Computed values

the aqueous cleavage of the Si-N bond of Si(NHSiH3)2(OH)-NHSiH3 (a cluster model of silicon nitride) by H2SO4, 3 further explicit waters, etchant at 1 mol/L, its parts already together, associative path by PBE0-D3(BJ)/SMD//B3LYP-D4 (remark: this method missed its lab check; the change with temperature is unreliable; ωB97M-V's Si-N barriers are far below those from measured etch rates) => decadic logarithm of the Eyring–Polanyi rate per bond in s⁻¹ at 80 °C with the pre-formed etchant complex at 1 mol dm⁻³ 7.4, decadic logarithm of the Eyring–Polanyi rate per bond in s⁻¹ at 160 °C with the pre-formed etchant complex at 1 mol dm⁻³ 6.5
aqueous cleavage of the Si-Si bond of SiH(NH2)2-SiH3 (a cluster model of silicon-rich nitride) by OH⁻, 3 further explicit waters, etchant at 1 mol/L, associative path by DLPNO-CCSD(T)/CBS//B3LYP-D4 plus ωB97M-V/SMD solvation (remark: this method missed its lab check; the change with temperature is unreliable) => log10(k_Eyring/s⁻¹) per bond at 80 °C with 1 mol/L etchant 4.1
the aqueous cleavage of the Si-F bond of Si(OH)2F-F by OH⁻, 3 further explicit waters, etchant at 1 mol/L, associative path by ωB97M-V/C-PCM//B3LYP-D4 (remark: this method missed its lab check; the change with temperature is unreliable) => log10(k_Eyring/s⁻¹) per bond at 80 °C with 1 mol/L etchant 5.0
the aqueous cleavage of the Ge-Ge bond of GeH2(GeH3)-GeH3 (a cluster model of germanium) by F⁻ with NH4⁺, 3 further explicit waters, etchant at 1 mol/L, its parts already together, direct path with no adduct by ωB97M-V/C-PCM//B3LYP-D4 (remark: this method missed its lab check; the change with temperature is unreliable; ωB97M-V's barriers for Ge and SiGe are far above those from measured etch rates) => decadic logarithm of the Eyring–Polanyi rate per bond in s⁻¹ at 80 °C with the pre-formed etchant complex at 1 mol dm⁻³ -10.9
the aqueous cleavage of the Ge-H bond of GeH2(GeH3)-H (a cluster model of germanium) by OH⁻, 3 further explicit waters, etchant at 1 mol/L, direct path with no adduct by PBE0-D3(BJ)/SMD//B3LYP-D4 (remark: this method missed its lab check; the change with temperature is unreliable; rough, as its top isn't a saddle; ωB97M-V's barriers for Ge and SiGe are far above those from measured etch rates) => log10(k_Eyring/s⁻¹) per bond at 80 °C with 1 mol/L etchant -7.8
the aqueous oxidation of the Si-Ge bond of SiH2(GeH3)-GeH3 (a cluster model of SiGe) by ClO⁻, 3 further explicit waters, etchant at 1 mol/L, multistep oxidation by r2SCAN-D4/SMD//B3LYP-D4 (remark: this method missed its lab check; the change with temperature is unreliable; ωB97M-V's barriers for Ge and SiGe are far above those from measured etch rates) => log10(k_Eyring/s⁻¹) per bond at 80 °C with 1 mol/L etchant 4.6
the aqueous oxidation of the Ge-Si bond of GeH2(SiH3)-SiH3 (a cluster model of SiGe) by HO2⁻, no further explicit waters, etchant at 1 mol/L, multistep oxidation by PBE0-D3(BJ)/SMD//B3LYP-D4 (remark: this method missed its lab check; the change with temperature is unreliable; with so few waters the separated reactants lie too high, so the etchant seems too reactive; ωB97M-V's barriers for Ge and SiGe are far above those from measured etch rates) => log10(k_Eyring/s⁻¹) per bond at 80 °C with 1 mol/L etchant 7.4
the aqueous cleavage of the Si-O bond of Si(OH)2F-OSiH3 (a cluster model of SiO2) by NH2OH (by its O), 3 further explicit waters, etchant at 1 mol/L, associative path by r2SCAN-D4/SMD//B3LYP-D4 (remark: this method missed its lab check; the change with temperature is unreliable) => log10(k_Eyring/s⁻¹) per bond at 80 °C with 1 mol/L etchant 0.8
Si-O bond breaking by acid hydrolysis (H₃O⁺, aqueous) in the Si(OSiH₃)(OH)F-OSiH₃ cluster model of SiO₂, 3 further explicit waters, etchant at 1 mol/L, associative path by ωB97M-V/C-PCM//B3LYP-D4 (remark: this method missed its lab check; the change with temperature is unreliable; probably too high, as the hydronium must stay beside the bond) => log10(k_Eyring/s⁻¹) per bond at 80 °C with 1 mol/L etchant -2.7, log10(k_Eyring/s⁻¹) per bond at 160 °C with 1 mol/L etchant -2.0
the aqueous cleavage of the Ga-As bond of Ga(OH)2(H2O)-AsH2 (a cluster model of GaAs) by H3PO4, no further explicit waters, etchant at 1 mol/L, a path on which the metal first binds the new group by r2SCAN-D4/SMD//B3LYP-D4 (remark: this method missed its lab check; the change with temperature is unreliable; the metal has fewer neighbors than in many solids, so may react far more easily than its film; the metal may hold too few waters; ωB97M-V's barriers on metals are below measured ones) => log10(k_Eyring/s⁻¹) per bond at 80 °C with 1 mol/L etchant 3.8, log10(k_Eyring/s⁻¹) per bond at 160 °C with 1 mol/L etchant 5.5
breaking of the Ge-H bond by aqueous HF₂⁻ in germanium modeled as the cluster GeH(GeH₃)₂-H, no further explicit waters, etchant at 1 mol/L, direct path with no adduct by PBE0-D3(BJ)/SMD//B3LYP-D4 (remark: this method missed its lab check; the change with temperature is unreliable; with so few waters the separated reactants lie too high, so the etchant seems too reactive; ωB97M-V's barriers for Ge and SiGe are far above those from measured etch rates) => log10(k_Eyring/s⁻¹) per bond at 80 °C with 1 mol/L etchant -6.5
the aqueous cleavage of the Si-O bond of Si(CH3)(OH)2-OSi(OH)3 (a cluster model of a low-k organosilicate) by water, 3 further explicit waters, in pure water, associative path by PBE0-D3(BJ)/SMD//B3LYP-D4 (remark: this method missed its lab check; the change with temperature is unreliable) => log10(k_Eyring/s⁻¹) per bond at 80 °C in pure water -3.2, log10(k_Eyring/s⁻¹) per bond at 160 °C in pure water -2.2
aqueous-phase Si–Si bond scission in the SiH(SiH₃)₂-SiH₃ cluster model of Si through acid hydrolysis by H₃O⁺, 3 further explicit waters, etchant at 1 mol/L, direct path with no adduct by PBE0-D3(BJ)/SMD//B3LYP-D4 (remark: this method missed its lab check; the change with temperature is unreliable; probably too high, as the hydronium must stay beside the bond) => log10(k_Eyring/s⁻¹) per bond at 80 °C with 1 mol/L etchant -16.5, log10(k_Eyring/s⁻¹) per bond at 160 °C with 1 mol/L etchant -12.9
the aqueous cleavage of the Si-N bond of SiF3-N(SiH3)2 (a cluster model of silicon nitride) by H2F3⁻, 3 further explicit waters, etchant at 1 mol/L, associative path by PBE0-D3(BJ)/SMD//B3LYP-D4 (remark: this method missed its lab check; the change with temperature is unreliable; ωB97M-V's Si-N barriers are far below those from measured etch rates) => log10(k_Eyring/s⁻¹) per bond at 80 °C with 1 mol/L etchant 5.4
oxidation of the Ga–As bond in the GaAs cluster model GaCl₂(H₂O)-AsH₂ by Br₂ in aqueous solution, 3 further explicit waters, etchant at 1 mol/L, multistep oxidation by LC-ωPBE-D3(BJ)/SMD//B3LYP-D4 (remark: this method missed its lab check; the change with temperature is unreliable; the metal has fewer neighbors than in many solids, so may react far more easily than its film; the metal may hold too few waters; ωB97M-V's barriers on metals are below measured ones) => log10(k_Eyring/s⁻¹) per bond at 80 °C with 1 mol/L etchant -4.7
aqueous cleavage of the Si-O bond of Si(OH)2-O in the ring Si(OH)2O(SiH2O)4 (a cluster model of SiO2) by OH⁻, 3 further explicit waters, etchant at 1 mol/L, associative path by LC-ωPBE-D3(BJ)/SMD//B3LYP-D4 (remark: this method missed its lab check; the change with temperature is unreliable) => log10(k_Eyring/s⁻¹) per bond at 80 °C with 1 mol/L etchant 2.9